1. monoclinic HfO2 (space group No. 14), (N_i–N_i) defect complex, charge +1, spin 1/2, about C1 symmetry, nucleus: Hf with 7 O at 2.04 to 2.52 Å and 2 N at 2.12 to 2.64 Å, 2.12 Å from the atom with the most spin: hybrid DFT (HSE06) (remark: this charge is never the stable one; the isotropic part lacks core polarization) ¹⁷⁷Hf A-tensor eigenvalue of smallest magnitude 36.8 MHz, intermediate-magnitude principal value of the ¹⁷⁷Hf hyperfine tensor 37.5 MHz, ¹⁷⁷Hf principal hyperfine coupling constant (largest in magnitude) 47.8 MHz